| formula | case | functional | remark | highest harmonic wavenumber of the defect's atoms, with the host held [cm-1] | Bader charge of that Cl [e] |
|---|---|---|---|---|---|
| interstitial Cl in amorphous InGaZnO4 of low density (4.75 g/cm³) | charge -1, as a chloride ion, with Cl bonded to Zn at 2.28 Å, In at 2.83 Å, In at 2.98 Å | r2SCAN meta-GGA | a learned potential made the glass | 249 | -0.66 |